Computed values

Compound	Symmetry	Case	Method	Result
monoclinic In₆TeSSe₄	Cm	-3.6% (001) biaxial strain, out-of-plane dimension fixed	PBE+D3(BJ)	average nearest-neighbour interatomic distance 2.649 Å; smallest first-neighbour distance of sulfur 2.559 Å; distance from S to its farthest first-shell neighbor 2.578 Å
cubic AgAl₅S₈	F4̄3m	at a pressure of 6 GPa	mBJ	calculated minimum direct energy gap 2.123 eV
orthorhombic LiAuO	Fddd	-	MACE-MPA-0 (machine-learned potential)	lowest optical phonon frequency at Γ (imaginary shown as negative) -144.3 cm⁻¹
monoclinic La₄Y₂O₉	C2/m	biaxially strained by -0.75% in the (001) plane	r²SCAN	a-axis length 13.63 Å; b-axis length 3.819 Å; cell length c 8.989 Å; crystal density 6.381 g/cm^3; average nearest-neighbour interatomic distance 2.327 Å; smallest first-neighbour distance of lanthanum 2.334 Å